First-principles data

trigonal Sn₃In₃Au₃Pd(112̄0) slab (space group P3m1, trigonal), 6.7 Å thick film by r²SCAN → WF 4.4 eV
ThP2S6 (space group P42/m), (100) surface, 13.9 Å film by HISS → WF 5.9 eV